Simulation summary

IrSi2 in Fm-3m, No. 225
functional: PET-OMAD-S (machine-learned potential)
lowest optical phonon frequency at Γ (imaginary shown as negative): 266.5 cm⁻¹

rutile-type CaBr2 in P42/mnm, +1% uniaxial strain along [110]
functional: GGA-PBE
harmonic mean of the directional hole effective masses: 1.794 m₀
energy difference ΔE with respect to the unstrained lattice: 0.371 meV atom⁻¹
uniaxial stress (+ tensile, − compressive): 0.410 GPa